Q: What does HSE06//r2SCAN+rVV10 give for the removal of one surface atom as GeCl4(g) on initially bare Si0.5Ge0.5(100), with buckled dimers (p(2×2)), after adsorbing 3.3 HCl per nm² (simulation cell with a 1.23 nm² cross-section parallel to the surface) (remark: not checked against measurements; an upper bound; one random arrangement of the alloy)?
A: The lowest-energy removal cost among the sites examined, any ligands taken off the surface is 7.61 eV.

Task: estimate the RPBE//r2SCAN+rVV10 result for the reaction Ru(cymene)(chd) → C16H21Ru* + H* (by C-H scission; Ru(cymene)(chd) = (1,3-cyclohexadiene)(p-cymene)ruthenium) on clean (001) surface of C54-TiSi₂ (cell footprint 1.57 nm²) (remark: r2SCAN+rVV10 missed its lab check on barriers; a higher saddle may lie on the way; the adsorbed molecule has a nearly broken bond; the slab has a lower form).
Answer: activation barrier from the adsorbed state 0.33 eV

Q: What does r2SCAN+rVV10 give for the etch step *MoF + *F → MoF2(g) (the Mo is an adatom, and takes F from the terrace) on Mo(110) with its terrace covered by 0.9 F per nm² (simulation cell with a 1.12 nm² cross-section parallel to the surface) (remark: not checked against measurements; a higher saddle may lie on the way; the open-shell product is less sure)?
A: The highest overall barrier between any state and a later state, with the desorption step counted is 4.93 eV.

Q: What does harmonic transition-state theory on RPBE//rev-vdW-DF2 give for the reaction CH2C(O)CHC(CH2)O* → CH2C(O)CHC(CH)O* + H* on Ru(10-11)?
A: The log10 of the rate constant of the forward reaction in s⁻¹ at 200 °C is 3.9, the log10 of the rate constant of the forward reaction in s⁻¹ at 300 °C is 5.5, the log10 of the rate constant of the forward reaction in s⁻¹ at 400 °C is 6.7 and the log10(k_rev/s⁻¹) at 300 °C, per site at unit coverages is 7.0.